Compound; Space group; System; Functional; Remark; ⁵⁵Mn isotropic hyperfine coupling constant [MHz]; ⁵⁵Mn anisotropic hyperfine coupling b (A∥ = a + 2b) [MHz]
rutile TiO2; P42/mnm; Mn on Ti's site, charge +1, spin 2, about C1 symmetry, nucleus: Mn with 6 O at 1.86 to 1.96 Å, part of the defect and with the most spin; PBEsol on HSE06 geometries; "transition-metal guests' couplings missed their lab check; a lower, rearranged state exists; the orbital term is left out, and may be large"; -91.5; 1.62
gallium(III) nitride; -; Mn_Ga–F_i pair, charge -1, spin 2, about Cs symmetry, nucleus: Mn with 1 F at 1.82 Å and 4 N at 1.95 to 2.08 Å, part of the defect and with the most spin; PBEsol on HSE06 geometries; "transition-metal guests' couplings missed their lab check; the orbital term is left out, and may be large"; -88.3; -28.4
zinc-blende Si0.5Ge0.5; -; Mn_i center, an ordered alloy, charge +1, spin 2, about C3v symmetry, nucleus: Mn with 4 Si at 2.40 to 2.52 Å and 6 Ge at 2.81 to 2.83 Å, part of the defect and with the most spin; DD-PBE0 on HSE06 geometries; "transition-metal guests' couplings missed their lab check; the orbital term is left out, and may be large"; -88.5; -17.3
germanium; -; Mn_Ge center, at the measured lattice, charge -2, spin 5/2, about Td symmetry, nucleus: Mn with 4 Ge at 2.45 to 2.46 Å, part of the defect and with the most spin; hybrid DFT (HSE06); "transition-metal guests' couplings missed their lab check; the orbital term is left out, and may be large"; -48.7; 0.00
hafnon (hafnium orthosilicate); -; Mn_Hf center, charge +2, spin 5/2, about Cs symmetry, nucleus: Mn with 6 O at 1.85 to 2.07 Å, part of the defect and with the most spin; hybrid DFT (HSE06); "transition-metal guests' couplings missed their lab check; the orbital term is left out, and may be large"; -85.1; 1.75
sinoite (disilicon dinitride oxide); -; Mn_Si center, charge -1, spin 2, about C1 symmetry, nucleus: Mn with 1 O at 1.81 Å and 3 N at 1.87 to 1.96 Å, part of the defect and with the most spin; DD-PBE0 on HSE06 geometries; "transition-metal guests' couplings missed their lab check; the orbital term is left out, and may be large"; -116; -24.1
gallium(III) phosphide; -; Mn_Ga center, charge 0, spin 2, about C3v symmetry, nucleus: Mn with 4 P at 2.40 to 2.42 Å, part of the defect and with the most spin; DD-PBE0 on HSE06 geometries; "transition-metal guests' couplings missed their lab check; the orbital term is left out, and may be large"; -64.9; -8.56